DFT results

DFT (PBEsol) run on monoclinic AsBiIn4PSb [Pm, #6] finished: V/N = 31.3 Å³/atom
AM05 run on C-type scandium oxide finished: theoretical largest spacing between adjacent energy levels near the Fermi level = 3.853 eV, theoretical gap between the highest occupied and lowest unoccupied levels = 3.853 eV [experiment: band gap 5.9 eV (single crystal)]
hybrid DFT (HSE06) run on tetragonal Ga3Pt4SnSr2 [P-4m2, #115], Cd substituting for Sn (CdSn), on 1 of 4 sublattice sites finished: ΔE_sub = 0.62 eV
DFT (PBEsol) run on tetragonal InLa12Y3 [P4/mmm, #123], neutral La antisite on the Y site (LaY) (site 1 of 2), 32-site supercell, all Δμ = 0 relative to the elemental phases finished: ΔEf = -0.04 eV
DFT (PBEsol) run on SrAuP [Immm], (100) surface, 6.4 Å film finished: DOS within ~0.2 eV of EF = 0.326 states/eV per atom
DFT (r2SCAN) run on Ti2TaNbCo12 [P4/mmm], neutral Ti vacancy, 32-atom cell finished: average outward breathing displacement of the defect's nearest neighbours = -0.096 Å, displacement d_max of the most displaced host atom = 0.100 Å
HSE06+D3(BJ) run on triclinic Bi2Sb4Se3Te6 [P1, #1], As substituting for Se (AsSe) (next to 1 Bi and 5 Sb), on 1 of 6 sublattice sites finished: theoretical largest spacing between adjacent energy levels near the Fermi level = 0.323 eV, theoretical gap between the highest occupied and lowest unoccupied levels = 0.000 eV
r²SCAN+D3(BJ) run on (010) monoclinic AlGa2Li3O6 surface [Cm, #8], film thickness 9.2 Å finished: ionization potential (IP) = 6.25 eV
MACE-MPA-0 (machine-learned potential) run on cubic Cu3S4Ti [P-43m, #215], Cl substituting for S (ClS), on 1 of 16 sublattice sites finished: ΔE_sub = -0.67 eV
DFT (PBEsol) run on orthorhombic Ag2CaF8Ge [Cmmm, #65] finished: theoretical band gap = 1.50 eV
hybrid DFT (HSE06) run on (100) tetragonal PbS5Sr4 surface [I4/mmm, #139], film thickness 4.2 Å finished: γ_surf = 0.62 J/m^2
hybrid DFT (HSE06) run on (100) tetragonal HgNa2Se4Sn surface [I-4, #82], film thickness 13.5 Å finished: theoretical band gap = 2.24 eV
TM run on (010) monoclinic Cu2GeHgS3Se surface [Cm, #8], film thickness 11.7 Å finished: theoretical band gap = 0.69 eV
r²SCAN+rVV10 run on trigonal HfS2Se8Sn4 [P3m1, #156], Fe substituting for Sn (FeSn) (site 2 of 4), on 1 of 12 sublattice sites finished: lattice parameter along the a axis = 3.764 Å, c lattice constant = 30.58 Å, average distance from the impurity site to the 6 nearest atoms = 2.456 Å, volumetric strain based on volume per atom = -1.631 %
DFT (LDA) run on CaCu2Bi2O4Se2 [I4/mmm] finished: DOS within ~0.4 eV of EF = 0.529 states/eV per atom
DFT (PBEsol) run on ZrS2 [P63mc], Y substituting for Zr, 1 in 8 (remark: doubtful: it includes the strain energy of another functional's geometry) finished: ΔE_sub = 0.48 eV
r²SCAN+D3(BJ)-ATM run on USeO5 [P21/m] finished: theoretical band gap = 2.34 eV
DFT (PBEsol) run on tetragonal HfRu3Sc2 [P4/mmm, #123], neutral H at an interstitial site (H_{i}), cell size N_atoms = 24 finished: DOS within ~0.4 eV of EF = 0.600 states/eV per atom
vdW-DF2 run on Ni2Cu [I41/amd], (001) surface, 10.5 Å film finished: workfunction = 4.78 eV
DFT (PBEsol) run on (110) orthorhombic Co7Rh3 surface [Amm2, #38], film thickness 7.8 Å finished: DOS within ~0.2 eV of EF = 1.199 states/eV per atom, spin polarization near the Fermi level = -40.45 %, maximum local spin moment = 1.996 μB
hybrid DFT (HSE06) run on triclinic Br2I2Ra [P1, #1] (remark: doubtful: it includes the strain energy of another functional's geometry) finished: enthalpy of formation = -1.37 eV atom⁻¹
PET-MAD-S 1.6 (machine-learned potential) run on triclinic Na2Pb2S3 [P-1, #2], In substituting for Pb (InPb), on 1 of 10 sublattice sites finished: ΔE_sub = 0.51 eV
DFT (PBEsol) run on orthorhombic Ca2O3V [Immm, #71], N substituting for O (N_{O}) (site 1 of 2), on 1 of 24 sublattice sites finished: ΔE_sub = 3.03 eV
HISS run on (11-20) hexagonal CuInSc surface [P6_3/mmc, #194], film thickness 6.7 Å finished: theoretical band gap = 0.00 eV
hybrid DFT (HSE06) run on (100) tetragonal CrO4Sn surface [I-4m2, #119], film thickness 7.6 Å finished: electron affinity (EA) = 4.79 eV
hybrid DFT (HSE06) run on tetragonal AlRh4TiZn2 [P4/mmm, #123], neutral Al antisite on the Rh site (AlRh), cell size N_atoms = 32 finished: DOS within ~0.4 eV of EF = 0.219 states/eV per atom
PET-OMAD-S (machine-learned potential) run on tetragonal AsIn2P [P4/mmm, #123] finished: minimum optical phonon frequency ω_min at the Γ point (imaginary modes negative) = 32.42 1/cm
HSE12s run on tetragonal Co2CuTa3 [P4/mmm, #123] finished: DOS within ~0.4 eV of EF = 0.786 states/eV per atom
hybrid DFT (HSE06) run on trigonal NOP [P3_2, #145], C substituting for N (CN), x_C = 11.1% finished: theoretical largest spacing between adjacent energy levels near the Fermi level = 3.692 eV, theoretical gap between the highest occupied and lowest unoccupied levels = 2.246 eV, M_tot per cell = 1 μB, maximum local spin moment = 0.420 μB
DFT (PBEsol) run on (11-20) hexagonal PdSbSr surface [P6_3/mmc, #194], film thickness 11.2 Å finished: workfunction = 4.03 eV
DFT (r2SCAN) run on VNi5 [Cmmm] finished: DOS within ~0.2 eV of EF = 1.073 states/eV per atom
hybrid DFT (HSE06) run on (10-10) hexagonal AuInY surface [P-62m, #189], film thickness 13.2 Å finished: theoretical band gap = 0.00 eV